Hf₂SnPtSe₈ [P2/m] was studied in LDA, where its calculated E_gap equals 0.00 eV.
BaGa₂S₂Se₂ [Cccm] was studied in r2SCAN, where its calculated E_gap equals 2.56 eV.
BaScF₅ [P4/mmm] was studied in HSE06, where its calculated E_gap equals 7.51 eV.
Ba₂Au₂Sn [Immm] (+3% biaxial strain parallel to (100), zero out-of-plane strain) was studied in LDA (VWN), where its calculated E_gap equals 0.00 eV.
Within HSE06, Mg2Zn3S2SeTe2 [Cm] is found to have a calculated E_gap of 2.25 eV.
Within mBEEF, Ca2Rh [Fm-3m] is found to have a calculated E_gap of 0.00 eV.
Within SCAN0, Li2MgZrSe4 [P2/m] is found to have a calculated E_gap of 2.24 eV.
As₂S₂Se [R3m] was studied in r2SCAN+D3(BJ), where its calculated E_gap equals 0.87 eV. Experimentally, As2S2Se (amorphous) has an optical gap of 1.79 eV (298 K, photon energy where absorption coefficient is about 8 cm-1, optical transmission).